Calculated properties

Calculations on an isolated neutral Zr–Sn atom pair (sign convention: + for a positive Sn end, state: lowest found) with scalar-relativistic r2SCAN yield a dipole moment with the atoms 2.2 Å apart of -3.49 D and a dipole moment with the atoms 2.4 Å apart of -3.40 D. With ωB97M-V without VV10//ωB97X-D3(BJ), we obtain for gaseous MgI2 (name: magnesium diiodide) a μ of 0.00 D. With PBE0-D3(BJ), we obtain for gaseous [MgBr2]2 a dipole moment of 0.02 D, an energy of the highest-lying occupied molecular orbital of -8.15 eV, a calculated E_gap (HOMO-LUMO) of 6.26 eV, a zero-point vibrational energy (ZPVE) of 13.3 kJ/mol, a standard-state entropy at 298 K of 442 J/(mol K) and a harmonic frequency of the strongest IR band of 438 1/cm. With scalar-relativistic r2SCAN, we obtain for an isolated neutral Si–Mn atom pair (sign convention: + for a positive Mn end, state: lowest found) a dipole moment with the atoms 0.45 Å apart of 1.15 D, a dipole moment with the atoms 0.5 Å apart of 0.23 D, a dipole moment with the atoms 0.6 Å apart of 2.47 D, a dipole moment with the atoms 0.7 Å apart of 0.80 D, a dipole moment with the atoms 0.8 Å apart of 0.56 D and a dipole moment with the atoms 0.9 Å apart of 1.90 D. Calculations on gaseous RuH2Cl2 (name: dichlorodihydridoruthenium) with ωB97M-V without VV10//ωB97X-D3(BJ) yield a μ of 0.41 D. Calculations on gaseous RhCl(PF3)2 with ωB97X-D3(BJ) yield a dipole moment μ of 2.99 D. With ωB97X-D3(BJ), we obtain for gaseous SiI(OSiH3)3 a dipole moment μ of 0.03 D. Calculations on gaseous AlEt2Cl (name: chlorodiethylaluminium) with ωB97M-V without VV10//ωB97X-D3(BJ) yield a μ of 2.09 D. Calculations on gaseous Sn(OH)3 (name: trihydroxotin) with ωB97M-V without VV10//ωB97X-D3(BJ) yield a μ of 1.13 D. Calculations on gaseous BMe2(OSiH3) with PBE0-D3(BJ) yield a dipole moment of 0.67 D, an energy of the highest-lying occupied molecular orbital of -8.11 eV, a calculated E_gap (HOMO-LUMO) of 7.84 eV, a zero-point vibrational energy (ZPVE) of 281.1 kJ/mol, a standard-state entropy at 298 K of 375 J/(mol K) and a harmonic frequency of the strongest IR band of 1361 1/cm. Calculations on an isolated neutral As–Pt atom pair (sign convention: + for a positive Pt end, state: lowest found) with scalar-relativistic r2SCAN yield a dipole moment with the atoms 1.4 Å apart of -0.34 D, a dipole moment with the atoms 1.5 Å apart of -0.09 D, a dipole moment with the atoms 1.6 Å apart of 0.06 D, a dipole moment with the atoms 1.8 Å apart of 0.16 D and a dipole moment with the atoms 2 Å apart of 0.06 D. With PBE0-D3(BJ), we obtain for gaseous ZrCl3(SMe) a dipole moment of 2.14 D, an energy of the highest-lying occupied molecular orbital of -7.84 eV, a calculated E_gap (HOMO-LUMO) of 5.32 eV, a zero-point vibrational energy (ZPVE) of 111.7 kJ/mol, a standard-state entropy at 298 K of 427 J/(mol K) and a harmonic frequency of the strongest IR band of 415 1/cm. Calculations on gaseous RuH2(CO)3 (name: tricarbonyldihydridoruthenium) with ωB97M-V without VV10//ωB97X-D3(BJ) yield a μ of 1.45 D. With ωB97M-V without VV10//ωB97X-D3(BJ), we obtain for gaseous InH2Cl (name: chlorodihydridoindium) a μ of 2.79 D. Calculations on gaseous InBr3(OMe2) with PBE0-D3(BJ) yield a dipole moment of 5.02 D, an energy of the highest-lying occupied molecular orbital of -8.17 eV, a calculated E_gap (HOMO-LUMO) of 6.09 eV, a zero-point vibrational energy (ZPVE) of 221.5 kJ/mol, a standard-state entropy at 298 K of 481 J/(mol K) and a harmonic frequency of the strongest IR band of 928 1/cm. With ωB97X-D3(BJ), we obtain for gaseous Si(CH3)3(OSiH3) a dipole moment μ of 1.15 D.